{"compound": "SrTiN2O8", "space_group": "C2/c, no. 15", "system": "-1.2% biaxial strain in the (100) plane", "method": "DFT-r2SCAN", "unit-cell edge length a [Å]": 16.35, "unit-cell parameter b [Å]": 4.767, "lattice parameter c [Å]": 7.678, "D_calc [g cm⁻³]": 3.554, "average nearest-neighbor distance [Å]": 1.501, "shortest center-to-vertex distance in the Sr coordination polyhedron [Å]": 2.527}
{"compound": "C13H10N4S5", "space_group": "C2, no. 5", "method": "r2SCAN+D3(BJ)", "D_calc [g cm⁻³]": 1.617, "average nearest-neighbor distance [Å]": 1.233, "unit-cell edge length a [Å]": 21.54, "unit-cell parameter b [Å]": 5.523, "lattice parameter c [Å]": 6.919, "β (conventional cell) [degrees]": 107.4}
{"compound": "Ti2Pt3S4Se6", "space_group": "P3m1, no. 156", "system": "at 8 GPa", "method": "vdW-DF-cx", "electronic density of states near the Fermi level (within about 0.4 eV) [states/eV per atom]": 0.378}
{"compound": "C2H6Mg", "space_group": "P21/c", "method": "HSE06+D3(BJ)", "cell volume per atom [Å³ per atom]": 8.2}
{"compound": "Zr2O", "space_group": "P-3m1", "method": "LAK", "electronic density of states near the Fermi level (within about 0.2 eV) [states/eV per atom]": 0.276, "average vF [10⁵ m/s]": 5.956}
{"compound": "Hf4Ag3PdCu4", "space_group": "Amm2", "method": "DFT-PBEsol", "cell volume per atom [Å³ per atom]": 16.1}
{"compound": "C6H6AlIO2", "space_group": "P-1, no. 2", "system": "at 0.5 GPa", "method": "r2SCAN+D3(BJ)", "remark": "doubtful", "me* [m_e]": 4.25}
{"compound": "Co4RhNiAl6", "space_group": "Imm2, no. 44", "system": "+1% uniaxial strain along [001]", "method": "DFT-r2SCAN", "electronic density of states near the Fermi level (within about 0.4 eV) [states/eV per atom]": 0.344, "DOS spin polarization near EF [%]": 37.28, "max. atomic spin moment ms [Bohr magnetons]": 0.720}